formula	symmetry	system	functional	remark	result	expt.
Mg2ZrRh	I4/mmm	-	r2SCAN+SOC	-	density of states within about 0.2 eV of the Fermi level 0.491 states/eV per atom	-
Mn2RuC6N6	P-31m	neutral Ru antisite on the Mn site, 30-atom cell	r2SCAN+rVV10	-	net spin moment of the cell 5 μB; largest spin moment on one atom 4.534 μB	-
HgInPSe	R3m	(11-20)-oriented surface, 10.5 Å film	BEEF-vdW	-	ionization potential 5.56 eV	-
Y4As3Te	Pmmm	-	MS0	-	density of states within about 0.4 eV of the Fermi level 0.233 states/eV per atom	-
C	Fd-3m	-	r2SCAN	-	calculated widest gap near the Fermi level 4.326 eV; calculated gap between filled and empty levels 4.326 eV	band gap = 5.5 eV (diamond, bulk)
Ni6AuAg3In2 intermetallic	P3m1	neutral Au self-interstitial, 36-atom cell	r2SCAN	-	density of states within about 0.4 eV of the Fermi level 0.935 states/eV per atom	-
L12 TaCo3	-	substitutional Sn on the Ta site, 1 in 8	PBEsol	-	substitution energy 1.54 eV	-
hafnium germanide HfGe	Cmcm	(100)-oriented surface, 9.3 Å film	r2SCAN	-	mean distance to the nearest neighbour 2.665 Å; distance between the film's outermost nuclei 7.957 Å; shortest distance between two atoms 2.624 Å	-
Ir2CoAl3 intermetallic	P4/mmm	neutral Co antisite on the Ir site, 24-atom cell	r2SCAN	-	mean outward shift of the defect site's first shell of neighbours -0.026 Å; largest shift of a host atom 0.051 Å	-
SrMg2Ag9	R-3m	neutral Sr vacancy, 48-atom cell, from the pure elements	rVV10	doubtful: it includes the strain energy of another functional's geometry	formation energy 2.36 eV	-
Sr5Ca2 intermetallic	C2/c	-	r2SCAN	-	volume 52.8 Å³ per atom	-
vanadium selenide VSe5	-	substitutional Nb on the vanadium site in a sheet, 1 in 6	HISS	-	net spin moment of the cell 4.036 μB; largest spin moment on one atom 1.622 μB	-
Fe5Co4 intermetallic	I4/mmm	(100)-oriented surface, 8.4 Å film	PET-OMat-S (machine-learned potential)	-	surface energy 2.70 J/m²	-
Ge2Sb4S3Te5	Cm	Cu substituting for Ge (site 2 of 2), 1 in 6	CAM-B3LYP	doubtful	calculated gap between filled and empty levels 0.000 eV; net spin moment of the cell 0.500 μB; largest spin moment on one atom 0.049 μB	-
Sn2SSe3	Cm	sheet, 1 layer	HISS	-	calculated band gap 1.81 eV	-
scandium platinum aluminum germanide Sc2Pt4AlGe	Amm2	-	r2SCAN	-	density of states within about 0.4 eV of the Fermi level 0.292 states/eV per atom	-
ordered W1.5Mo0.5C	P2/m	-	HSE06	-	density of states within about 0.4 eV of the Fermi level 0.415 states/eV per atom	-
Fe3Al2Si3	P-1	Sb substituting for Al (15-fold site), 1 in 8	PBEsol	-	net spin moment of the cell 2 μB; largest spin moment on one atom 0.327 μB	-
theta-alumina	C2/m	substitutional Re on the Al site (4-fold site), 6.25% Re	HSE06	-	lattice constant a 11.55 Å; lattice constant b 2.902 Å; lattice constant c 5.817 Å; mean distance from the doped site to its 4 nearest neighbours 2.015 Å; change in volume per atom 0.640 %	-
WRuCuNi	Pmmm	-	HSE06	-	volume 12.8 Å³ per atom	-
Pb6STe5	P-3m1	-	PET-OMat-S (machine-learned potential)	-	elastic constant C44 31.66 GPa; Poisson's ratio (Hill average) 0.290; longitudinal speed of sound in a polycrystal 2.868 km/s; transverse speed of sound in a polycrystal 1.560 km/s; elastic Debye temperature 160.0 K	-
Ti2NbAl3 intermetallic	Cmmm	substitutional In on the Al site (next to 4 Al, 2 Nb and 6 Ti), 1 in 18	LDA	-	density of states within about 0.4 eV of the Fermi level 0.708 states/eV per atom	-
Y2FeGa6 intermetallic	-	(111) slab, about 15 Å thick (on the ordered crystal's own axes), with In for the outermost Ga	LDA	-	work function 4.28 eV	-
Pt4Cu intermetallic	I4/m	(100)-oriented surface, 9.1 Å film	MEAM (force field)	-	surface energy 2.33 J/m²	-
In2SSe2	C2/m	ultrathin sheet, 1 layer	rVV10	-	calculated band gap 1.33 eV	-
Hf4ZrS6Se4	P3m1	neutral Zr antisite on the Hf site (site 2 of 4), 45-atom cell	RS-DDH	-	calculated widest gap near the Fermi level 1.361 eV; calculated gap between filled and empty levels 1.361 eV	-
scandium palladium silicide ScPdSi	Pnma	(001)-oriented surface, 3.7 Å film	PBEsol	-	work function 3.35 eV	-
hafnium aluminum phosphide Hf4AlP	P4/mcc	substitutional Ti on the Hf site, 1 in 16	r2SCAN	-	lattice constant a 6.520 Å; lattice constant c 5.267 Å; mean distance from the doped site to its 5 nearest neighbours 2.764 Å; change in volume per atom -0.928 %	-
magnesium nickel oxide Mg5Ni3O8	R-3m	-	r2SCAN	-	lattice constant a 5.930 Å; lattice constant c 14.42 Å	-
Ir2PdSn4 intermetallic	R-3m	substitutional Pb on the Sn site (6-fold site), 1 in 16	PBEsol	-	substitution energy 0.67 eV	-
Y6AsN2S2	C2/m	-	SevenNet-0 (machine-learned potential)	-	volume 20.6 Å³ per atom	-
Mg3IrAu2	P4/mmm	(110) surface, 6.6 Å film	optB86b-vdW	doubtful: it includes the strain energy of another functional's geometry	surface energy 1.39 J/m²	-